Calculated properties

Q: What does B3LYP-D4/C-PCM with 12 explicit outer waters give for the triply charged cation [Fe(NH3)4(H2O)2]³⁺ in water (octahedrally coordinated, sextet spin state)?
A: The mean iron–ammonia bond length is 2.143 Å, the mean iron–oxygen distance for inner-sphere water ligands is 2.057 Å, the count of donated hydrogen bonds to outer-sphere water is 12 and the number of solute–outer water hydrogen bonds with the solute as acceptor is 1.

Task: estimate the B3LYP-D4/C-PCM with 12 explicit outer waters result for the triply charged cation [Fe(NH3)3(H2O)3]³⁺ in water (octahedrally coordinated, sextet spin state).
Answer: mean iron–ammonia bond length 2.135 Å, mean iron–oxygen distance for inner-sphere water ligands 2.054 Å, count of donated hydrogen bonds to outer-sphere water 8 and number of solute–outer water hydrogen bonds with the solute as acceptor 2